Simulation summary

When diffusion of subsurface C toward the Mo(111) surface (areal density 1.9 C atoms/nm², from the strongest binding site no more than 2.15 Å below the surface to the strongest one on it) is calculated with r2SCAN+rVV10 on rescaled rev-vdW-DF2 geometries (remark: the same calculation in rev-vdW-DF2 missed its lab check), the overall ΔE‡ (no ZPE correction) is 1.53 eV. When the ligand transfer F* + CH3OH → OCH3* + HF, which hands OCH3 to a top Si atom (originally bonded to 3 O and 1 F) on (101) surface of α-cristobalite SiO$_2$ with 4.9 F/nm² (1.63 nm² slab cell) is calculated with r2SCAN+rVV10 (remark: not checked against measurements), the energy of adsorption before the reaction step (negative if bound) is -0.44 eV, the reaction energy at infinite separation of both reactants and products is 0.28 eV, the reaction energy to the adsorbed products, referenced to the separated reactants, excluding desorption is -0.06 eV and the E$_{des}$(product) is 0.34 eV.